Task: estimate the r²SCAN result for the (101) surface of RhSbO4 (I41md) (ending in half a plane of Sb over O, from the bulk band edges).
Answer: VBM depth below vacuum 5.3 eV

Q: What does r²SCAN give for the cubic GdIr2(1 1 0) surface (Fd-3m) (top layer half a layer of Ir, then GdIr)?
A: The local magnetic moment of the topmost Gd atoms is 7.07 μB.

Q: What does r²SCAN+rVV10 give for the (101) surface of HfS3 (P21/m) (ending in S over S and HfS, from the bulk band edges)?
A: The E_vac − E_CBM is 4.6 eV.

Task: estimate the r²SCAN with HSE06 band edges result for interstitial Be in CdBeSe2 (Pna21) (in the growth that favours it most) (remark: further charges may be stable).
Answer: E_f(q = +2, EF = E_VBM) -0.55 eV, E_f(q = +1, EF = E_VBM) 1.25 eV, E_f(q = 0, EF = E_VBM) 3.84 eV, E_f(q = -1, EF = E_VBM) 6.35 eV, E_f(q = -2, EF = E_VBM) 9.28 eV and E_f(q = -3, EF = E_VBM) 12.94 eV